First-principles data

Within HSE06, a Ni₂Rh₇(10-10) slab [P-31m] (7.9 Å thick film) (remark: doubtful: it includes the strain energy of another functional's geometry) is found to have a specific surface energy of 2.1 J/m2.

an Al₃Ga₂Zn₂(100) slab [C2/m] (11.4 Å thick film) was studied in HSE06 (remark: doubtful: it includes the strain energy of another functional's geometry), where its specific surface energy equals 0.8 J/m2.

A (100)-oriented film of CuBaSF (thickness ≈ 8 Å, Cl substituted for the outermost F) was studied in r2SCAN, where its calculated lowest direct band-gap energy E_dir equals 1.926 eV.

Within HSE06, Li_Ag in Ga₉Ag₂Mg₃ [Immm] (16.7% Li-doped) is found to have an electronic density of states near the Fermi level (within about 0.4 eV) of 0.263 states/eV per atom.

BiMg₈ [I4/mmm] was studied in SG4, where its electronic density of states near the Fermi level (within about 0.4 eV) equals 0.405 states/eV per atom.

Sn₃Hg₄Sr₆Ge [C2] was studied in PET-MAD-S 1.6 (machine-learned potential), where its heat of formation equals -0.6 eV atom⁻¹.

In_Mo in MoV₂CrO₆ [R3] (1 in every 4 substituted) was studied in SOGGA (remark: not the ground state; doubtful), where its calculated electronic gap between occupied and empty levels equals 0.000 eV.

Within r2SCAN+D3(BJ), a two-dimensional structure of Mg₂SeI₂ [R-3m] (1-layer slab) is found to have a cleaving energy of 0.2 J/m2.